GGA-PBEsol gives a Zn dopant on an Au site (Zn(Au)) (site 2 of 2) in Au3Cu3Sn2 in Amm2 (with 16.7% zinc) a density of electronic states g(E) within roughly 0.4 eV on either side of the Fermi level of 0.288 states/eV per atom.

HSE06 hybrid DFT predicts that LaScAs2O8 in I-4m2 has a computed band gap of 5.17 eV.